First-principles data

According to HSE06-D3(BJ)//r²SCAN+rVV10, the reaction O-H* + HfCl4 → O-HfCl3* + HCl at a full inhibitor layer of bis(dimethylamino)dimethylsilane (bound by SiMe2(NMe2)2 + H* → SiC4H12N* + C2H7N; 2.3 per nm²) on m-ZrO2(-111) hydroxylated with 4.5 bridging OH nm⁻² (simulation cell cross-section 1.33 nm²) (remark: not checked against measurements; a higher saddle may lie on the way; from a constrained structure, not a true saddle; the reference layer relaxed to a lower form; the true top may be higher) has an apparent activation energy relative to the separated reactants of 2.12 eV, a reaction barrier from the adsorbed state of 2.60 eV and a ΔE_TS, inhibited minus uninhibited surface, each at its best site of 4.93 eV. According to r²SCAN+rVV10, the reaction [C4H10O3P]* + HfCp(NMe2)3 → NMe2* + [C4H10O3P]Hf(C5H5)(NMe2)2* (HfCp(NMe2)3 = (cyclopentadienyl)tris(dimethylamido)hafnium) at a full inhibitor layer of butylphosphonic acid (bound by BuPO3H2 → PC4H10O3* + ½ H2; 5.4 per nm²) on bare Cu(111) (1.48 nm² cell) (remark: not checked against measurements; a higher saddle may lie on the way; a surface atom is drawn up, over an unknown barrier; an inhibitor lifts off the surface, over an unknown barrier; from a constrained structure, not a true saddle; the true top may be higher) has an apparent activation energy relative to the separated reactants of 0.85 eV and a reaction barrier from the adsorbed state of 1.43 eV. At the optB88-vdW//r²SCAN+rVV10 level, the reaction MoO2Cl2 → MoO2Cl2* (between the inhibitors) at a full inhibitor layer of (dimethylamino)trimethylsilane (bound by SiMe3(NMe2) → SiC5H14N* + ½ H2; 1.9 per nm²) on bare ruthenium(0001) (simulation cell cross-section 1.57 nm²) (remark: not checked against measurements; a lower path may exist; the inhibitors move aside, over an unknown barrier; the top may be a constrained point on the way into the layer) shows an apparent activation energy relative to the separated reactants of -0.69 eV and a reaction barrier from the adsorbed state of 0.29 eV. According to rev-vdW-DF2//r²SCAN+rVV10, the reaction HfCl4 → HfCl3* + Cl* at a full inhibitor layer of thiophene (bound by thiophene → C4H4S*; 2.7 per nm²), less one molecule per cell, on bare tungsten(110) (simulation cell cross-section 1.48 nm²) (remark: not checked against measurements; an unconfirmed saddle) has an apparent activation energy relative to the separated reactants of -1.60 eV, a reaction barrier from the adsorbed state of 0.71 eV and a ΔE_TS, inhibited minus uninhibited surface, each at its best site of 1.02 eV. At the HSE06-D3(BJ)//r²SCAN+rVV10 level, the reaction Mo(CO)6 → MoC6O6(NH2)* (in which the surface's Si-N bond parts, with what it took from the surface in brackets) at a full inhibitor layer of trichloro(propyl)silane (bound by Si(nPr)Cl3 + H* → SiC3H7Cl2* + HCl; 2.6 per nm²) on amorphous Si3N4 with 4.3 NH2 and 4.3 NH per nm² (1.16 nm² cell) (remark: not checked against measurements; a higher saddle may lie on the way; an unconfirmed saddle; its edge-sharing tetrahedra may be unusually reactive; one patch of a glass that a learned potential made; the slab has a lower form) shows an apparent activation energy relative to the separated reactants of 2.61 eV, a reaction barrier from the adsorbed state of 3.27 eV and a ΔE_TS, inhibited minus uninhibited surface, each at its best site of 1.73 eV. At the optB88-vdW//r²SCAN+rVV10 level, the reaction O-H* + Ru(EtCp)2 → O-Ru(EtCp)* + EtCpH (Ru(EtCp)2 = bis(ethylcyclopentadienyl)ruthenium) at a full inhibitor layer of 1,3-diisopropylimidazol-2-ylidene (bound by IiPr + H* → C9H17N2*; 0.7 per nm²) on a-SiO2 (4.1 OH/nm²) (simulation cell cross-section 1.45 nm²) (remark: not checked against measurements; one patch of a glass that a learned potential made; the slab has a lower form) shows an apparent activation energy relative to the separated reactants of 0.59 eV, a reaction barrier from the adsorbed state of 1.75 eV, an energy change of reaction from isolated reactants to adsorbed products of -0.21 eV and an overall reaction energy, separated reactants to separated products of 1.71 eV. At the r²SCAN+rVV10 level, the reaction Ru(tmm)(CO)3 → Ru(tmm)(CO)2* + CO (Ru(tmm)(CO)3 = tricarbonyl(trimethylenemethane)ruthenium) at a full inhibitor layer of bis(dimethylamino)dimethylsilane (bound by SiMe2(NMe2)2 + H* → SiC4H12N* + C2H7N; 1.8 per nm²) on a-Al2O3 (7.2 OH/nm²) (simulation cell cross-section 1.11 nm²) (remark: not checked against measurements; from a constrained structure, not a true saddle; one patch of a glass that a learned potential made; the slab has a lower form) shows an apparent activation energy relative to the separated reactants of 1.91 eV, a reaction barrier from the adsorbed state of 2.46 eV and a ΔE_TS, inhibited minus uninhibited surface, each at its best site of 1.12 eV. At the r²SCAN+rVV10 level, the reaction MoCl5 → MoCl4* + Cl* at a full inhibitor layer of acetic acid (bound by AcOH + OH* → C2H3O2* + H2O; 6.7 per nm²), less one molecule per cell, on a-HfO2 (6.7 OH/nm²) (simulation cell cross-section 1.19 nm²) (remark: not checked against measurements; a higher saddle may lie on the way; an unconfirmed saddle; one patch of a glass that a learned potential made) shows an apparent activation energy relative to the separated reactants of 2.15 eV, a reaction barrier from the adsorbed state of 3.64 eV and a ΔE_TS, inhibited minus uninhibited surface, each at its best site of 4.73 eV. According to RPBE//r²SCAN+rVV10, the reaction O-H* + MoOCl4 → O-MoCl4(OH)* on TiN(111) ending in a complete oxygen layer at the would-be nitrogen sites, with every third O atom bonded to H (simulation cell cross-section 0.93 nm²) (remark: r2SCAN+rVV10 missed its lab check on barriers) has an apparent activation energy relative to the separated reactants of -0.17 eV. According to r²SCAN+rVV10, the reaction Si-CH3 + HBr → Si-Br + CH4 of one molecule with one Si-CH3 bond in amorphous SiCN:H with a hydrogen content of 39 at.% (simulation cell Si36N22C28H54) (1.88 Å bond selected for a low-energy activated complex, first shell of 1 N and 3 C for the attacked Si, 3 H and 1 Si for the leaving C, Si–C–neighbor angles 106°, 112°, 116°) (remark: barely checked against measurements; the glass is a bond-switching model; probably about 0.2 eV too low, to judge by coupled cluster on molecules) has a TS energy (relative to the isolated molecule and bare glass) of 0.62 eV and a ΔE‡ relative to the molecule's lowest minimum beside the bond of 0.54 eV. According to optB88-vdW//r²SCAN+rVV10, the reaction BuPO3H2 → O2P(OH)Bu* + H* (by O-H scission; BuPO3H2 = butylphosphonic acid) on native-oxide model for ruthenium consisting of a disordered RuO2 layer on Ru(0001) with 3.8 OH per square nanometre (simulation cell cross-section 1.57 nm²) (remark: r2SCAN+rVV10 missed its lab check on barriers; a lower path may exist; a structure isn't fully relaxed; its electronic state is in doubt; one patch of a glass that a learned potential made) has an apparent activation energy relative to the separated reactants of -1.73 eV.